InTeS in P21/c / r2SCAN+rVV10 / elongation of the equilibrium crystal shape: 1.22 / particle flatness (Wulff model): 1.06 / area fraction of the dominant facet family in the Wulff shape: 34 % / weighted surface energy γ̄ (Wulff shape): 0.36 J m-2 / E_f of a 5 nm nanoparticle: -0.413 eV per atom / ECS sphericity: 0.91
Y5Si3N9 in Cmce / DFT-r2SCAN / elongation of the equilibrium crystal shape: 1.06 / particle flatness (Wulff model): 1.29 / area fraction of the dominant facet family in the Wulff shape: 22 % / weighted surface energy γ̄ (Wulff shape): 1.71 J m-2 / E_f of a 5 nm nanoparticle: -1.463 eV per atom / ECS sphericity: 0.95
indium molybdate in Pbcn / DFT-r2SCAN / elongation of the equilibrium crystal shape: 1.06 / particle flatness (Wulff model): 1.24 / area fraction of the dominant facet family in the Wulff shape: 37 % / weighted surface energy γ̄ (Wulff shape): 0.52 J m-2 / E_f of a 5 nm nanoparticle: -1.962 eV per atom / ECS sphericity: 0.89
K2BaGa4Si8Te24 in P222 / r2SCAN+rVV10 / elongation of the equilibrium crystal shape: 2.67 / particle flatness (Wulff model): 1.53 / area fraction of the dominant facet family in the Wulff shape: 45 % / weighted surface energy γ̄ (Wulff shape): 0.22 J m-2 / E_f of a 5 nm nanoparticle: -0.286 eV per atom / ECS sphericity: 0.76
La3CuO in Cmcm / DFT-r2SCAN / elongation of the equilibrium crystal shape: 1.01 / particle flatness (Wulff model): 1.17 / area fraction of the dominant facet family in the Wulff shape: 21 % / weighted surface energy γ̄ (Wulff shape): 0.77 J m-2 / E_f of a 5 nm nanoparticle: -1.097 eV per atom / ECS sphericity: 0.94
ErPdSn in Pnma / DFT-r2SCAN / elongation of the equilibrium crystal shape: 1.04 / particle flatness (Wulff model): 1.09 / area fraction of the dominant facet family in the Wulff shape: 29 % / weighted surface energy γ̄ (Wulff shape): 1.20 J m-2 / E_f of a 5 nm nanoparticle: -0.764 eV per atom / ECS sphericity: 0.95
Cs4Rb2C32Te9 in Pmm2 / r2SCAN+rVV10 / elongation of the equilibrium crystal shape: 1.28 / particle flatness (Wulff model): 7.52 / area fraction of the dominant facet family in the Wulff shape: 80 % / weighted surface energy γ̄ (Wulff shape): 0.36 J m-2 / ECS sphericity: 0.48
YNb2C3 in P63/mmc / DFT-r2SCAN / elongation of the equilibrium crystal shape: 1.3 / particle flatness (Wulff model): 1 / area fraction of the dominant facet family in the Wulff shape: 49 % / weighted surface energy γ̄ (Wulff shape): 1.89 J m-2 / E_f of a 5 nm nanoparticle: -0.282 eV per atom / ECS sphericity: 0.92